DFT results

According to DFT (PBE), hcp Mo has a crystallographic density Dx of 9.884 g/cm³, a mean NN distance of 2.759 Å, a lattice parameter a of 2.759 Å, a unit cell dimension c of 4.892 Å and an average distance from the Mo site to its 12 nearest neighbors of 2.839 Å. In the lab, Mo (Im-3m) shows a density of 10220 kg/m³ (>99% pure).

According to DFT (PBEsol), CdPbS2 (P4/mmm, No. 123) has a crystallographic density Dx of 7.688 g/cm³, a mean NN distance of 2.997 Å, a lattice parameter a of 4.891 Å, a unit cell dimension c of 3.464 Å and an average distance from the Pb site to its 4 nearest neighbors of 2.997 Å.

At the DFT (PBEsol) level, K2WO4 (C2/m, No. 12) (under 9 GPa pressure) shows a crystallographic density Dx of 5.427 g/cm³, a mean NN distance of 2.002 Å, a min. O–1NN distance of 1.779 Å, a longest O bond length in the first coordination shell of 1.842 Å and a relative volume variation of -21.84 %. Experimentally, K2WO4 (monoclinic, C2/m) at ambient pressure has a density of 4.208 g/cm³.

At the rev-vdW-DF2 level, LaGe2SbTe5 (P3m1, No. 156) shows a crystallographic density Dx of 6.115 g/cm³, a mean NN distance of 3.021 Å, a lattice parameter a of 4.342 Å, a unit cell dimension c of 17.37 Å and an average distance from the La site to its 6 nearest neighbors of 3.198 Å.

According to PBE+D3(BJ), Mg2SbI (R3m, No. 160) has a crystallographic density Dx of 3.533 g/cm³, a mean NN distance of 2.763 Å, a lattice parameter a of 4.708 Å, a unit cell dimension c of 21.84 Å and an average distance from the Sb site to its 4 nearest neighbors of 2.707 Å.

At the DFT (PBE) level, LaNiAl (P-62m) shows a crystallographic density Dx of 6.127 g/cm³, a mean NN distance of 2.787 Å, a lattice parameter a of 7.136 Å, a unit cell dimension c of 4.141 Å and an average distance from the Al site to its 12 nearest neighbors of 3.027 Å.

At the r2SCAN meta-GGA level, SnPb4CGe4 (R3m, No. 160) shows a crystallographic density Dx of 7.239 g/cm³, a mean NN distance of 2.585 Å, a lattice parameter a of 4.312 Å, a unit cell dimension c of 53.41 Å and an average first-shell bond length around the Pb site of 2.644 Å.

At the DFT (PBE) level, Ti4Mo2BN (P-3m1) shows a crystallographic density Dx of 6.216 g/cm³, a mean NN distance of 2.323 Å, a lattice parameter a of 2.957 Å, a unit cell dimension c of 14.40 Å and an average distance from the Ti site to its 3 nearest neighbors of 2.140 Å.

According to DFT (PBEsol), GaScN2 (P3m1, No. 156) has a crystallographic density Dx of 4.633 g/cm³, a mean NN distance of 1.984 Å, a lattice parameter a of 3.359 Å, a unit cell dimension c of 5.235 Å and an average distance from the Sc site to its 4 nearest neighbors of 2.060 Å.

According to DFT (PBEsol), BN (F-43m) has a crystallographic density Dx of 3.510 g/cm³, a mean NN distance of 1.562 Å, a lattice parameter a of 3.608 Å and an average distance from the B site to its 4 nearest neighbors of 1.562 Å. When it is measured, the density is 3480 kg/m³ (cubic (β)) and a = 3.615 Å (cubic (fcc)).

According to DFT (PBE), VNbO4 (Cmmm, No. 65) has a crystallographic density Dx of 5.158 g/cm³, a mean NN distance of 2.001 Å, a lattice parameter a of 6.624 Å, a b of 6.730 Å, a unit cell dimension c of 3.002 Å and an average distance from the V site to its 6 nearest neighbors of 2.001 Å.

At the DFT (PBEsol) level, NbPbC2 (P-3m1, No. 164) shows a crystallographic density Dx of 8.188 g/cm³, a mean NN distance of 2.147 Å, a lattice parameter a of 3.605 Å, a unit cell dimension c of 11.68 Å and an average distance from the Pb site to its 5 nearest neighbors of 2.770 Å.

At the r2SCAN meta-GGA level, CuInSe2 (I41/amd) shows a crystallographic density Dx of 6.812 g/cm³, a mean NN distance of 2.672 Å, a lattice parameter a of 5.484 Å, a unit cell dimension c of 10.90 Å and a shortest interatomic distance involving Cu of 2.649 Å. In the lab, CuInSe2 (chalcopyrite, I-42d) shows a density of 5.77 g/cm³.

At the r2SCAN meta-GGA level, CdHg3Se4 (P-43m, No. 215) (under biaxial strain of -1.5% in the (001) plane) shows a crystallographic density Dx of 7.305 g/cm³, a mean NN distance of 2.663 Å, a min. Se–1NN distance of 2.655 Å, a longest Se bond length in the first coordination shell of 2.675 Å and a perpendicular strain ε⊥ along the (001) normal of 2.257 %.

At the r²SCAN+rVV10 level, Ti2CO2 (I4/mmm) shows a crystallographic density Dx of 3.692 g/cm³, a mean NN distance of 2.041 Å, a lattice parameter a of 3.838 Å, a unit cell dimension c of 8.532 Å and an average distance from the O site to its 4 nearest neighbors of 2.223 Å.

At the DFT (PBE) level, Ga3InO6 (R3) shows a crystallographic density Dx of 6.462 g/cm³, a mean NN distance of 1.975 Å, a lattice parameter a of 5.189 Å, a unit cell dimension c of 13.88 Å and an average distance from the In site to its 6 nearest neighbors of 2.199 Å.

According to DFT (PBEsol), CoPtPd (P3m1, No. 156) has a crystallographic density Dx of 14.70 g/cm³, a mean NN distance of 2.581 Å, a lattice parameter a of 2.692 Å, a unit cell dimension c of 6.490 Å and an average distance from the Pd site to its 12 nearest neighbors of 2.697 Å.

At the r2SCAN meta-GGA level, GeGa2Se2Te2 (I-4m2) shows a crystallographic density Dx of 5.989 g/cm³, a mean NN distance of 2.695 Å, a lattice parameter a of 5.551 Å, a unit cell dimension c of 11.25 Å and an average distance from the Ga site to its 6 nearest neighbors of 2.747 Å.

According to DFT (PBEsol), Li6CS (P-6m2) has a crystallographic density Dx of 1.490 g/cm³, a mean NN distance of 2.151 Å, a lattice parameter a of 3.938 Å, a unit cell dimension c of 7.110 Å and an average first-shell bond length around the Li site of 2.416 Å.

At the DFT (PBE) level, FeAl (Pm-3m) (+1.2% biaxial strain in the (001) plane) shows a crystallographic density Dx of 5.729 g/cm³, a mean NN distance of 2.499 Å, a min. Al–1NN distance of 2.499 Å, a longest Al bond length in the first coordination shell of 2.499 Å and a perpendicular strain ε⊥ along the (001) normal of -1.235 %. When unstrained FeAl (Pm-3m) is measured, the density is 5.6 g/cm³.

According to DFT (PBE), FePt2 (I4/mmm, No. 139) has a crystallographic density Dx of 16.98 g/cm³, a mean NN distance of 2.662 Å, a lattice parameter a of 2.749 Å, a unit cell dimension c of 11.54 Å and an average distance from the Pt site to its 12 nearest neighbors of 2.766 Å.

At the DFT (PBEsol) level, WC-type NbN shows a crystallographic density Dx of 8.341 g/cm³, a mean NN distance of 2.215 Å, a lattice parameter a of 2.934 Å, a unit cell dimension c of 2.855 Å and an average distance from the Nb site to its 6 nearest neighbors of 2.215 Å. In experiments on it, a = 2.95, c = 2.772 Å (WC type, N-deficient, NbN0.80-NbN0.90). In experiments on NbN (cubic, Fm-3m), the density is 8.47 g/cm³ (298 K).

At the DFT (PBE) level, Li2TaPO6 (R-3, No. 148) shows a crystallographic density Dx of 5.859 g/cm³, a mean NN distance of 1.803 Å, a lattice parameter a of 4.933 Å, a unit cell dimension c of 12.98 Å and an average distance from the P site to its 6 nearest neighbors of 1.723 Å.

At the r2SCAN meta-GGA level, Cu2ScGaO4 (Imm2) shows a crystallographic density Dx of 5.326 g/cm³, a mean NN distance of 1.891 Å, a lattice parameter a of 3.103 Å, a b of 22.86 Å, a unit cell dimension c of 5.377 Å and an average distance from the Sc site to its 6 nearest neighbors of 2.108 Å.